DFT results

With B2GP-PLYP-D3(BJ)//ωB97X-D3(BJ), we obtain for the gas-phase dissociative ionization e⁻ + ZnCl(NSi2H6) → ZnCl + NSi2H6⁺ (rearranged) + 2 e⁻ (remark: not checked against measurements) a thermochemical threshold E_th(0 K) of 9.64 eV.
With r2SCAN+rVV10//rev-vdW-DF2, we obtain for the reaction of adsorbed H2 with adsorbed F to form adsorbed HF and adsorbed H on tungsten (110) (remark: not checked against measurements) a ΔE of reaction with adsorbates at infinite separation of 0.60 eV.
Calculations on the point defect Si_Ru in hexagonal close-packed ruthenium metal with r²SCAN (remark: the same calculation in PBEsol missed its lab check) yield a defect relaxation volume of -1.0 Å³, a dE_f/dε for biaxial strain in the (001) plane, tension positive of 52 meV/% and a formation energy change per unit tensile strain under [100] uniaxial stress of 19 meV/%.
With HSE06 on r2SCAN+rVV10 geometries, we obtain for ZrO2 with niobium on 12.5% of its cation sites and charge-compensating vacancies on 3.12% of its cation sites, in the polar orthorhombic Pca2_1 phase (zero stress, single Zr27Nb4O64 SQS cell, homogeneous polarization switching with polar and spacer layers interchanged) (remark: not checked against measurements) a polarisation switching barrier of 37.0 meV per formula unit.
Calculations on MeSO3H adsorbed on amorphous SiO2 with 2.1 OSiMe3 and 2.1 OH per nm² (molecularly adsorbed at 0.69 per nm²) with r2SCAN+rVV10 (remark: distant slab atoms move, so it may depend on the cell's size; one small patch, and a learned potential made the glass; the surface is metastable, as it has a lower form) yield a minimum H···O distance of the O–H···O hydrogen bonds donated by the adsorbate of 1.70 angstrom, a largest change in S–O bond distance upon adsorption of -0.033 angstrom and a largest change in O–H bond distance upon adsorption of 0.027 angstrom.
With r2SCAN+rVV10//rev-vdW-DF2, we obtain for the SiCl3N(CH3)2 adsorbate on the Ni/Si-terminated NiSi(111) facet (remark: the same calculation in rev-vdW-DF2 missed its lab check on binding energies) a G_ads (harmonic), 10 Pa, 200 °C of 0.59 eV, a G_ads (harmonic), 10 Pa, 300 °C of 0.88 eV and a G_ads (harmonic), 10 Pa, 400 °C of 1.17 eV.
With r²SCAN, we obtain for an O atom (bonded to 1 Ga and 3 Zn; 2.87 Å from the defect) at an O vacancy holding two H (charge +2; as one H on metal and a hydroxyl; the missing O was bonded to 3 In and 1 Zn; nearest metals Zn at 1.7 Å, In at 2.2 Å, In at 2.3 Å, In at 2.5 Å and Zn at 3.0 Å) in amorphous InGaZnO4 (remark: not checked against measurements; a learned potential made the glass; without the cell's charged background, about 0.2 eV higher per unit of positive charge; with the core hole its sign may differ) an initial-state O 1s binding energy relative to the average for oxygen in the defect-free film of 0.81 eV and an initial-state oxygen 1s core-electron binding energy minus that of the same atom without the defect of 0.03 eV.
Calculations on the second transition state for cleavage of the Si–Ge bond in the SiGe cluster model SiH(OH)2-GeH3 by HF2⁻ in water (3 further explicit waters, etchant at 1 mol/L, associative path; at this point: Si-Ge breaks) with B3LYP-D4/C-PCM yield an internuclear distance of the scissile Si–Ge bond to the leaving group of 3.047 angstrom and a magnitude of the imaginary vibrational frequency of 108 cm^-1.
With optB88-vdW//r2SCAN+rVV10, we obtain for H2 adsorbed on bare tetragonal W2N(001), of the β-Mo2N type (in-plane cell area 1.46 nm²) (remark: not checked against measurements; its electronic state is in doubt; the adsorbed molecule has a nearly broken bond; the slab has a lower form) a molecular ΔE_ads (negative for binding) of -0.62 eV.
Calculations on Al(NMe2)3 adsorbed on Ir(111), with a quarter layer of O in fcc hollows (2×2) (molecularly adsorbed at 0.98 per nm²) with vdW-DF2 yield a length of the shortest adsorbate-to-surface Al-O bond of 1.85 angstrom.
Calculations on one HF molecule in hydrogenated amorphous silicon carbon nitride (SiCN:H) with 39 at.% H (model composition Si36N22C28H54) (saddle-point configuration at the limiting constriction of one cell, centered 2.38 Å from the nearest atom of the unperturbed glass matrix, minimum contact distance 1.96 Å (H to H)) with r2SCAN+rVV10 (remark: the glass is a bond-switching model; for the intact gas, which may also react with the glass; the barrier is only a lower bound for its path; the top is approximate, as no saddle converged) yield a harmonic vibrational frequency of the guest's highest mode with the glass atoms frozen of 3950 cm^-1, a rigid-host harmonic frequency ω of guest mode 2 (in descending order of frequency) of 280 cm^-1, a 3rd highest harmonic frequency of the guest (host atoms fixed) of 170 cm^-1, an ω_harm of the guest (4th highest mode, fixed host) of 110 cm^-1 and an ω_harm of the guest (5th highest mode, fixed host) of 70 cm^-1.
With HSE06, we obtain for Ti on Hf's site in HfO2 (Pca21) (net spin 1 μB at charge -1 and 2 μB at charge -2) (remark: such values missed their lab check) an emission bandwidth at 0 K for hole capture by a center of charge -2 of 0.57 eV.
Calculations on the aqueous cleavage of the Si-H bond of Si(SiH3)(CH3)(OH)-H (a cluster model of silicon with carbon) by OH⁻ (3 further explicit waters, etchant at 1 mol/L, associative path) with ωB97M-V/SMD//B3LYP-D4 (remark: this method missed its lab check) yield a ΔG‡(25 °C, largest rise from reactants or any earlier minimum) of 53.6 kJ mol⁻¹, a lg(k/s⁻¹) per bond from Eyring theory at 25 °C and c(etchant) = 1 mol/L of 3.4 and a log10 of the bimolecular Eyring rate constant per bond (L mol⁻¹ s⁻¹, 25 °C, dilute limit) of 4.6.
With HSE06 on r2SCAN geometries, we obtain for a Ga atom (bonded to 5 O at 1.86 to 2.14 Å) in non-crystalline In–Ga–Zn oxide with [In]:[Ga]:[Zn] = 4:2:3 (quenched sample no. 3, free of defects) (remark: such values missed their lab check; a learned potential made the glass) a ⁷¹Ga NMR quadrupolar coupling parameter C_Q of -18.9 MHz.
With PBEsol + dilute-defect thermodynamics, we obtain for Ni2Si (Pnma) (0.2 at.% excess Si) (remark: the same calculation in r2SCAN missed its lab check on diffusion in compounds; a lower path may exist) a Q_eff (E_f + E_m) for diffusion via Si vacancies, ∥ a, 300 °C of 4.93 eV, an effective activation energy for diffusion along a via the Ni antisite-vacancy pair at 300 °C (formation + migration) of 8.16 eV and a Q_2V,eff (∥ a, 300 °C), E_f,2V + E_m,2V of 3.70 eV.
Calculations on the H_i–v_N complex in wurtzite gallium(III) nitride (P6_3mc, hexagonal) (ground-state configuration in each charge state) with HSE06 (remark: not checked against measurements) yield a V_rel (q = 0) of 1.9 Å³, a strain derivative of the formation energy in charge state 0 under tensile biaxial strain in the (001) plane of -62 meV/%, a strain derivative of the defect formation energy for uniaxial stress along [100] (tensile strain positive), charge state 0, minimum over defect orientations of -40 meV/% and a highest slope of formation energy vs. tensile strain among defect orientations, uniaxial stress along [100], charge 0 of 17 meV/%.